First-principles data

trigonal ordered In0.5Ga0.5N (P3m1) by PBEsol → ρ_calc 6.586 g/cm^3, mean nearest-neighbour distance 1.993 Å, length of lattice vector a 3.354 Å, length of lattice vector c 5.501 Å, ⟨d_NN⟩ (N site, 4-fold coordination) 2.059 Å
rhombohedral Al3Pt (R-3m) by PBEsol → ρ_calc 7.353 g/cm^3, mean nearest-neighbour distance 2.636 Å, length of lattice vector a 2.950 Å, length of lattice vector c 24.82 Å, ⟨d_NN⟩ (Pt site, 6-fold coordination) 2.593 Å